First-principles data

According to DFT-r2SCAN, a substitutional C impurity at the Ge site (C(Ge)) in argutite (GeO2) (remark: this charge state isn't settled) has a QTAIM charge of the C atom with the defect in the +4 charge state of 2.29 e, a QTAIM charge of the C atom with the defect in the +3 charge state of 2.14 e and a QTAIM charge of the C atom with the defect in the 0 charge state of 2.37 e. At the DFT-r2SCAN level, a substitutional C impurity at the O site (C(O)) in copper oxide Cu2O [Pn-3m] (remark: this charge state isn't settled) shows a QTAIM charge of the C atom with the defect in the 0 charge state of -0.86 e. At the DFT-r2SCAN level, C on Y's site in YAl3N4 [Cm] (an ordered alloy) shows a QTAIM charge of the C atom with the defect in the +1 charge state of 1.30 e and a QTAIM charge of the C atom with the defect in the -1 charge state of 0.58 e. At the DFT-r2SCAN level, C on Zn's site in wurtzite ZnO [P63mc] shows a QTAIM charge of the C atom with the defect in the +2 charge state of 2.27 e. According to r2SCAN+rVV10, a neutral C atom on As's site in clean cation-polar (A) GaAs(111)-2×2 surface (1.66 nm² cell) (remark: a carrier lies partly on the slab's underside) has a Bader charge of the C atom (in the second atomic layer (a fourfold site)) of -1.49 e, a Bader charge of the C atom (in the second atomic layer (a threefold site)) of -1.23 e, a Bader charge of the C atom (in the fourth atomic layer) of -1.43 e and a Bader charge of the C atom (in the sixth atomic layer) of -1.44 e. At the DFT-r2SCAN level, a substitutional C impurity at the Si site (C(Si)) in α-Si3N4 [P31c] (on the 6c site with 4 N neighbours at a mean 1.74 Å) shows a QTAIM charge of the C atom with the defect in the 0 charge state of 1.17 e, a QTAIM charge of the C atom with the defect in the -1 charge state of 1.10 e and a QTAIM charge of the C atom with the defect in the -2 charge state of 0.40 e. According to DFT-r2SCAN, a substitutional C impurity at the O site (C(O)) in B-Ta2O5 (on the 8f site with 2 Ta neighbours at a mean 1.92 Å) (remark: this charge state isn't settled) has a QTAIM charge of the C atom with the defect in the +6 charge state of 2.40 e, a QTAIM charge of the C atom with the defect in the +4 charge state of 1.26 e, a QTAIM charge of the C atom with the defect in the +2 charge state of 0.25 e, a QTAIM charge of the C atom with the defect in the +1 charge state of -0.10 e and a QTAIM charge of the C atom with the defect in the -2 charge state of -1.33 e. According to DFT-r2SCAN, a C interstitial defect (C(i)) in zincblende CdS has a QTAIM charge of the C atom with the defect in the +4 charge state of -0.49 e, a QTAIM charge of the C atom with the defect in the +3 charge state of -0.43 e, a QTAIM charge of the C atom with the defect in the +1 charge state of -0.93 e and a QTAIM charge of the C atom with the defect in the 0 charge state of -0.76 e. At the DFT-r2SCAN level, C on Y's site in rhombohedral YOF [R-3m] shows a QTAIM charge of the C atom with the defect in the +1 charge state of 2.33 e, a QTAIM charge of the C atom with the defect in the -1 charge state of 1.11 e, a QTAIM charge of the C atom with the defect in the -2 charge state of 0.49 e and a QTAIM charge of the C atom with the defect in the -3 charge state of -0.07 e.